Computed values

At the DFT (r2SCAN) level, a Ga atom (bonded to 4 O; 3.92 Å from the defect) at an O vacancy holding one H (charge +1; as H on metal; the missing O was bonded to 2 Ga and 1 Zn; nearest metals Zn at 1.6 Å, Ga at 1.7 Å, Ga at 3.1 Å, Ga at 3.1 Å and Ga at 3.3 Å) in amorphous In-Ga-Zn oxide (In:Ga:Zn = 1:4:1) (remark: not checked against measurements; a learned potential made the glass; without the cell's charged background, about 0.2 eV higher per unit of positive charge; with the core hole its sign may differ) shows an initial-state contribution to the Ga 1s binding energy shift from the average over Ga atoms in the defect-free film of -0.08 eV and a Ga 1s binding energy shift in the initial-state approximation, relative to the same atom without the defect of -0.43 eV.
At the PBEsol on HSE06 geometries level, a defect pair of a Li atom occupying a Ga lattice site and a Fe atom occupying a Ga lattice site in monoclinic gallium sesquioxide (charge 0, spin 5/2, on the Ga site with 4 O at a mean 1.84 Å and the Ga site with 6 O at a mean 2.00 Å, about C1 symmetry, nucleus: Ga with 6 O at 1.92 to 2.09 Å, 5.61 Å from the atom with the most spin) (remark: not a gapped ground state in this method; the isotropic part lacks core polarization) shows a Fermi contact term for ⁶⁹Ga of -12.3 MHz and an axial hyperfine coupling constant b of ⁶⁹Ga (with A∥ = a + 2b) of -0.17 MHz.
According to hybrid DFT (HSE06), an O vacancy holding one H (charge 0; as H on metal; the missing O was bonded to 2 Ga and 1 Zn; nearest metals Ga at 1.7 Å, Ga at 1.9 Å, Zn at 2.6 Å, Ga at 3.0 Å and Ga at 3.2 Å) in amorphous In-Ga-Zn-O (In:Ga:Zn = 1:2:1) (remark: not checked against measurements; a learned potential made the glass; a separate and much higher structure than the next lower charge's; it may ionize in a larger cell) has an energy relative to the average of the states with one more and one fewer electron (positive means this form is never stable) of 2.86 eV.
According to LAK on r2SCAN geometries, an H atom (neighbours Zn at 1.63 Å (which has 3 O), Zn at 1.67 Å (3 O); nearest O at 2.41 and 2.61 Å) at interstitial H (charge -1; as H on metal; nearest metals Zn at 1.6 Å, Zn at 1.7 Å, Zn at 2.8 Å, Ga at 3.0 Å and Zn at 3.1 Å) in amorphous ternary oxide containing gallium and zinc in a mole ratio of 2 to 1 (remark: such values missed their lab check, which had only other elements; a learned potential made the glass; usually not the lowest form at this charge) has a ²H quadrupole coupling constant C_Q of 0.079 MHz and an asymmetry parameter of the nuclear quadrupole interaction of 0.28.
At the r2SCAN+rVV10//rev-vdW-DF2 level, the surface step Ir(CH2CHCH2)3* + O* → Ir(CH2CHCH2)2* + CH2CH(CH2)O* on an Ir(111) slab carrying 5.0 preadsorbed O atoms per nm² (periodic surface cell of 1.61 square nanometres) (remark: the same calculation in rev-vdW-DF2 missed its lab check on clean surfaces' barriers; a lower path may have been missed; only an estimate, as no saddle converged) shows a transition-state energy relative to the separately adsorbed reactants of 0.93 eV.
At the TASK on r2SCAN geometries level, AlP (F-43m) with Si on 3.12% of the P sites (7.6×10²⁰ cm⁻³) (periodic array of neutral dopants, at the undoped r2SCAN lattice, site symmetry -43m, no spin-orbit coupling) (remark: not checked against measurements; another form is close in energy, and other methods may prefer it; its carriers are neither clearly free nor bound; the valence band edge is ill-defined) shows a dopant-induced shift ΔE of the lowest-lying sublevel of the minority-spin valence-band edge of -0.244 eV, a VBM spectral weight in the lowest of its split levels (minority spin) of 47 %, a ΔE_VBM (doped − undoped, 2nd-lowest sublevel, minority spin) of 0.415 eV and a spectral weight of the next-to-lowest minority-spin level formed by the splitting of the top of the valence band of 52 %.
At the rev-vdW-DF2//r2SCAN+rVV10 level, AlN(10-10), with one NH2 on each top Al and one H on each top N, after replacing 6.5 NH2 per nm² by Br (0.93 nm² cell) shows a surface-modification-induced change in vacuum level relative to the electrostatic potential at the slab center of 2.21 eV.
According to DD-PBE0 on HSE06 geometries, Tc on Zn's site in wurtzite ZnO (space group P63mc) (charge +1, spin 2, about Cs symmetry, nucleus: Tc with 5 O at 2.05 to 2.19 Å, part of the defect and with the most spin) (remark: transition-metal guests' couplings missed their lab check; the orbital term is left out, and may be large) has a ⁹⁹Tc Fermi-contact hyperfine constant of -290 MHz and a ⁹⁹Tc dipolar hyperfine constant b (A∥ = a + 2b) of -31.7 MHz.
According to hybrid DFT (HSE06), a defect pair of a Cu interstitial and a La atom occupying an Al lattice site in sapphire (aluminum(III) oxide) (charge 0, spin 1/2, about C1 symmetry, nucleus: O with 3 Al at 1.78 to 1.92 Å and 1 Cu at 1.95 Å, 1.95 Å from the atom with the most spin) (remark: this charge is never the stable one) has a p contribution to the site's PAW-sphere spin magnetisation of 0.102 electrons.
At the DFT (r2SCAN) level, a Ga atom (bonded to 4 O; 3.68 Å from the defect) at interstitial H (charge +1; as a hydroxyl; nearest metals In at 2.5 Å, In at 2.7 Å, In at 2.8 Å, Zn at 2.9 Å and Zn at 3.1 Å) in amorphous In-Ga-Zn-O (In:Ga:Zn = 2:1:3) (remark: not checked against measurements; a learned potential made the glass; without the cell's charged background, about 0.2 eV higher per unit of positive charge; with the core hole its sign may differ) shows an initial-state contribution to the Ga 1s binding energy shift from the average over Ga atoms in the defect-free film of 0.04 eV and a Ga 1s binding energy shift in the initial-state approximation, relative to the same atom without the defect of 0.01 eV.
According to optB88-vdW on rev-vdW-DF2 geometries, an ordered monolayer of the thiol C12H26S (R-SH → RS* + ½ H2, R = dodecyl) on bare (110) surface of RuAl (grafting density 3.19 molecules/nm², 2 per simulation cell) (remark: not checked against measurements; r2SCAN+rVV10's magnetism here may be an artefact; noisy by about 0.05 eV) has a surface work function prior to functionalisation of 4.92 eV.
At the HSE06 on r2SCAN+rVV10 geometries level, wurtzite AlN with 12.5% Li and 12.5% P on the cation sublattice (σ = 0, Al36Li6P6N48 SQS (one configuration), lowest path found for P reversal of 48 f.u., no constraint on the path) (remark: not checked against measurements) shows a ferroelectric switching barrier of 43.1 meV per formula unit.
According to DFT (PBEsol), a freestanding NW (wire axis ∥ [100], D = 0.59 nm) of cubic nickel (Ni) (space group Fm-3m, #225) (9-atom repeat unit, axial transport at 300 K) (remark: not checked against measurements; very sensitive to the Fermi level) has a conductance in the ballistic limit (Fermi energy shifted by -0.2 eV) of 3.82 G₀, a conductance in the ballistic limit (Fermi energy shifted by -0.1 eV) of 3.56 G₀, a conductance in the ballistic limit (Fermi energy shifted by +0.1 eV) of 6.37 G₀ and a conductance in the ballistic limit (Fermi energy shifted by +0.2 eV) of 5.43 G₀.
At the DFT (r2SCAN) level, (10-10) cleavage through a layer of substitutional Y on Ga sites in hexagonal gallium mononitride (GaN) (space group P63mc, #186) (wurtzite, 1.51 Y atoms/nm² (1 per 4 primitive surface cells), charge-neutral supercell, cleaved across an interlayer spacing of 1.84 Å, both faces terminated by Ga and N) (remark: on a k-mesh that may miss the band edges) shows a computed band-gap energy at an unrelaxed cleavage opening of 0.25 Å of 2.14 eV, a computed band-gap energy at an unrelaxed cleavage opening of 0.45 Å of 1.94 eV, a computed band-gap energy at an unrelaxed cleavage opening of 0.65 Å of 1.72 eV, a computed band-gap energy at an unrelaxed cleavage opening of 0.9 Å of 1.46 eV, a computed band-gap energy at an unrelaxed cleavage opening of 1.4 Å of 1.04 eV and a computed band-gap energy at an unrelaxed cleavage opening of 2.2 Å of 0.72 eV.
According to PBEsol ΔSCF on r2SCAN+rVV10 geometries, a Cl atom (in Cl3Ge; bonded to Ge, and to Hf of the surface; one of 2 alike) of reacted GeCl4 (split into Cl3Ge (on Hf and O) and Cl (on Hf)) on hydroxylated (-111) face of monoclinic-phase HfO2 bearing 2.3 terminal and 2.3 bridging OH groups per square nanometer (0.76 nm⁻² coverage) (remark: not checked against measurements; other products may be lower) has an EB(Cl 2p3/2) − EB(Cl 2p3/2, Cl bonded to Ge in GeCl4 gas) of -2.73 eV.
At the harmonic transition-state theory on r2SCAN+rVV10//rev-vdW-DF2 level, Mo(acac)3(ads) → Mo(CH3C(O)CC(CH3)O)(acac)2(ads) + H(ads) on CH3-precovered Mo(110) (4.6 CH3/nm²) (1.75 nm² cell, acac: acetylacetonate) (remark: the same calculation in rev-vdW-DF2 missed its lab check on clean surfaces' barriers; any barrier to entering the layer is left out; may be too fast, as any rise to the separated fragments isn't counted) shows a decadic logarithm of the reactive sticking coefficient at 300 °C in the absence of blocking by the layer of 0.0.
At the r2SCAN+rVV10 level, the reaction O-H* + O-Ti(NMe2)3* → (O)2Ti(NMe2)2* + HNMe2 (later ligand exchange; following O-H* + Ti(NMe2)4 → O-Ti(NMe2)3* + HNMe2; the grafted Ti is bonded to one O of the surface) on Si(100)-2×1 slab with one OH on every dimer atom on one side of the row and one H on every dimer atom on the other (computational cell spanning 1.18 nm^2) (remark: the saddle covers only part of the step; so low a frequency is only rough) shows a lower bound on the magnitude of the TS imaginary frequency of 54 cm⁻¹.
According to PBEsol on HSE06 geometries, Mg on C's site next to S on C's site in C (space group Fd-3m) (charge -1, spin 1/2, about Cs symmetry, nucleus: S with 3 C at 1.71 to 1.84 Å and 1 Mg at 2.12 Å, part of the defect and with the most spin) (remark: this charge is never the stable one; probably depends on the cell's size; the sign means little, as η is near 1) has a CQ(³³S) of -20.8 MHz.
At the HSE06 ΔSCF on r2SCAN+rVV10 geometries level, a Si atom (in Cl5Si2; bonded to 3 Cl and Si) of the adsorbed product of the step N-H* + Si2Cl6 → N-Si(SiCl3)Cl2* + HCl (SiCl3 = trichlorosilyl) on α-cristobalite SiO2(101) with 4.9 NH2 per nm² (coverage 0.61 per nm²) (remark: its lab check passed, but had no case like this; one of several forms of this termination; the surface is metastable, as it has a lower form; the product may have lower forms) shows a Si 2p3/2 core-level binding energy (CLBE, from the surface's pre-adsorption vacuum level, aligned to one measured peak) of 107.65 eV and an EB(Si 2p3/2) − EB(substrate Si 2p3/2) of 0.62 eV.
At the DFT (r2SCAN) level, interstitial hydrogen near the interface of a HfO2/SiO2 stack on Si0.75Ge0.25(001) strained to the Si lattice (1.3 Å into the amorphous SiO2 from interface 1, the upper (001) face of Si0.75Ge0.25 against SiO2, bonded to 1 Si at charge +1, bonded to 1 Si at charge -1, Fermi level at the VBM of Si0.75Ge0.25, against H2 molecules) (remark: one site in one model; its rebonding leaves an atom further out short of a bond; not checked against measurements) shows a ΔHf (q = 0) of 1.05 eV.
At the ωB97M-V/SMD//B3LYP-D4 level, the fourth transition state in the aqueous cleavage of the Si-N bond of Si(NHSiH3)(NH2)2-NH2 (a cluster model of silicon nitride) by two HF (3 further explicit waters, etchant at 1 mol/L, its parts already together, associative path; at this point: H transfer) shows a Wiberg bond index of the Si–N bond to the leaving group of 0.42, a charge of the central Si in Knizia's intrinsic atomic orbital scheme of 1.77 e and an IAO charge on the leaving N of -0.75 e.
At the r2SCAN+rVV10 level, Ta(NMe2)5 adsorbed on a free monolayer of WS2 (coverage 0.72 per nm², intact) (remark: not checked against measurements) shows an adsorption energy E_ads (negative = exothermic) of -0.80 eV.
According to harmonic transition-state theory on RPBE//rev-vdW-DF2, AlH3I* → AlH2I* + H*, Al/Cu-terminated θ-CuAl2(101) (remark: no saddle was found on the path) has a log10(kf/s⁻¹) at 200 °C of 11.7, a log10(kf/s⁻¹) at 300 °C of 12.0, a log10(kf/s⁻¹) at 400 °C of 12.3 and a log10 of the reverse rate coefficient in s⁻¹ per surface site at 300 °C, for unit coverages of the reacting species of 8.7.
According to DFT (LDA), a superlattice built from repeated rutile TiO2/ZrO2 (101) bilayers (1 cation layers alternating with 3, unstressed Pc phase, parent rutile axes) (remark: not checked against measurements; undoped rutile TiO2 comes out much too soft) has an avg. Ti polar shift ∥ a of 0.129 Å, an average polar displacement of Ti along b of 0.000 Å and a polar displacement parallel to c averaged over titanium sites of 0.065 Å.